{"compound": "ReRh2", "space_group": "Cmcm", "method": "r2SCAN", "volume per atom [A^3/atom]": 13.9}